Computed values

| compound | symmetry | system | method | remark | result |
|---|---|---|---|---|---|
| amorphous indium-gallium oxide (3:1 In:Ga) | - | O atom (bonded to 1 In and 2 Ga; 2.50 Å from the defect) at interstitial H (charge +1; as a hydroxyl; nearest metals Ga at 2.4 Å, In at 2.5 Å, Ga at 2.5 Å, In at 2.5 Å and In at 2.6 Å) | HSE06 on r2SCAN geometries | such values missed their lab check; a learned potential made the glass; the structure isn't a minimum in HSE06 | electric quadrupole coupling constant C_Q of the O-17 nucleus 5.36 MHz |
| O vacancy near the interfaces of HfO2 over SiO2 on Si(001) | - | 0.3 Å into the Si from interface 1, the upper (001) face of Si against SiO2, total charge 0, reaction: Si-Si + H2 → Si-H + H-Si | HISS + transition-state theory with a kT/h prefactor | one path at one site in one model; not checked against measurements | log₁₀ of the forward reaction rate (s⁻¹) including zero-point energy at 125 °C -18.7; log₁₀ of the forward reaction rate (s⁻¹) including zero-point energy at 400 °C -5.6; log10 of the ZPE-corrected reverse rate constant in s⁻¹ at 125 °C -8.2; log10 of the ZPE-corrected reverse rate constant in s⁻¹ at 400 °C 0.7 |
| Mg–Y pair (neutral atoms, isolated) | - | pair energy minus the sum of the isolated-atom energies, lowest state found | scalar-relativistic MP2 | not checked against measurements | E_int at R = 3 Å 0.044 eV |
| AlH3(NMe3) adsorbed on Ru(0001), with a quarter layer of O in hcp hollows (2×2) | - | coverage 0.99 per nm², intact | r2SCAN+rVV10 | at best metastable, as a reacted form is lower in r2SCAN+rVV10 | surface deformation energy 0.13 eV; deformation energy of the adsorbate 0.86 eV; ΔE_int of the deformed adsorbate and slab -3.24 eV; nonlocal dispersion component of E_ads -0.52 eV |
| dissociative electron capture by InH(OH)2 in the gas phase giving InH(OH) + OH⁻ | - | - | B2GP-PLYP-D3(BJ)//ωB97X-D3(BJ) | not checked against measurements | thermodynamic threshold energy at 0 K 1.99 eV |
| amorphous InGaZnO4 | - | Zn atom (bonded to 4 O and 1 H; to 3 O without the defect; 2.02 Å from the defect) at an O vacancy holding one H (charge +1; as H on metal; the missing O was bonded to 1 Ga and 2 Zn; nearest metals Zn at 1.9 Å, Zn at 2.1 Å, Ga at 2.1 Å, Zn at 2.8 Å and In at 3.3 Å) | LAK on r2SCAN geometries | such values missed their lab check; a learned potential made the glass; includes a lasting rearrangement of the glass | zinc-67 quadrupolar coupling C_Q 18.2 MHz |
| O vacancy in an m-HfO2(001) stack contacted on both sides by TaN(001) electrodes | - | in monoclinic HfO2, 4.6 Å from the outermost electrode layer at interface 2, site with 3 Hf nearest neighbours, areal density 7.5×10¹³ cm⁻² | LAK | one site in one model | charge state at the electrode Fermi level 0.00 e |
| reaction of Mo(CH2CHCHCH2)3 gas with 6 HCHO gas to form solid molybdenum, 6 C2H2(g), 6 CO(g) and 9 H2(g) | - | - | optB88-vdW//rev-vdW-DF2 | this method missed its lab check, putting depositions too far uphill | electronic reaction energy ΔE_r 15.01 eV; ΔG_rxn (200 °C, each gas at 1 bar) 3.32 eV; ΔG_rxn (300 °C, each gas at 1 bar) 1.32 eV; ΔG_rxn (400 °C, each gas at 1 bar) -0.70 eV |
| CoSi2 | Fm-3m | Ag migration by the vacancy mechanism, on Co's site, paired with a vacancy of Co | optB86b-vdW on r2SCAN geometries | not checked against measurements | solute–vacancy binding enthalpy at 0 K (positive when the pair is bound) 0.03 eV |
| ZrTi2O | Cmmm | r2SCAN structure, axes c < a < b | HSE06 + Boltzmann transport with a constant relaxation time | the same calculation in r2SCAN missed its lab check on Hall coefficients for a constant mean free path; the mean Hall coefficient's sign depends on the scattering that is assumed | low-field Hall coefficient R_0 for H ∥ a at T = 295 K -2.41 ×10⁻¹⁰ m³/C; low-field ordinary Hall constant at 295 K for a field applied along the b direction (positive if hole-like) 5.28 ×10⁻¹⁰ m³/C; low-field ordinary Hall coeff. (295 K, B ∥ c, n-type negative) -1.12 ×10⁻¹⁰ m³/C; low-field ordinary Hall constant at 295 K, averaged over field directions (positive if hole-like) 0.585 ×10⁻¹⁰ m³/C |
| amorphous multicomponent oxide with In, Ga and Zn cations in a mole ratio of 1:2:1 | - | O atom (bonded to 1 In and 2 Zn; 2.83 Å from the defect) at an O vacancy holding two H (charge 0; as two H on metals; the missing O was bonded to 1 Ga and 3 Zn; nearest metals Zn at 1.7 Å, Zn at 1.9 Å, Zn at 1.9 Å, Ga at 2.4 Å and In at 3.5 Å) | r2SCAN | not checked against measurements; a learned potential made the glass; includes a lasting rearrangement of the glass; with the core hole its sign may differ | O 1s XPS binding energy shift (initial-state approximation) referenced to the mean of all O sites in the defect-free film -0.38 eV; O 1s BE shift (initial state only, same atom, defective minus pristine) 0.35 eV |
| gas-phase dissociative electron attachment e⁻ + MoPhCl5 → MoCl5⁻ + Ph | - | - | ωB97M-V//ωB97X-D3(BJ) | not checked against measurements; far from the other functionals | thermodynamic threshold energy at 0 K -3.77 eV |